Calculated properties

Crystal  Case  Method  Remark  Band position (harmonic approximation) [cm⁻¹]
amorphous SiO2 slab bearing 4.1 OH per square nanometer of surface  band of the Hf-O stretch of OH bonded to Hf (the higher in wavenumber of 2 such; one mode per cell) at the reacting site after the step O-H* + O-Hf(OH)3* → (O)2Hf(OH)2* + H2O (earlier: HfCl4 binds at O-H and loses Cl as HCl, then H2O replaces the grafted group's Cl with OH, releasing HCl (three times)), slab model with a cell area of 1.5 nm²  rev-vdW-DF2  such values missed their lab check in r2SCAN+rVV10; one small patch, and a learned potential made the glass; the product may have lower forms  703
NH2/H-terminated Si(100)-(2×1) (one of each per dimer, all NH2 on the same side of the dimer row)  band of the Hf-N stretch of N bonded to two C and Hf (mixed with the motion of the slab's own bonds; the lower in wavenumber of 2 such; one mode per cell) at the reacting site after the step N-H* + Hf(NEtMe)4 → N-Hf(NEtMe)3* + HNEtMe, slab model with a cell area of 1.2 nm²  r²SCAN+rVV10  the product may have lower forms; less sure, as it couples to atoms that were held  317